First-principles data

rev-vdW-DF2//r²SCAN+rVV10 gives the reaction ZrBr* + F* + SiBr4(g) → ZrBr2* + SiFBr3(g) at a top Zr atom (originally bonded to 6 F) on amorphous-state ZrF$_4$ (1.39 nm² cell) (remark: not checked against measurements; one site of one small amorphous model) a ligand-uptake reaction energy of 0.15 eV.